PET-OMat-S (machine-learned potential) gives the (010) surface of V2NbTa2C5 in Immm (4.4 Å film) a surface energy γ of 1.34 J/m^2.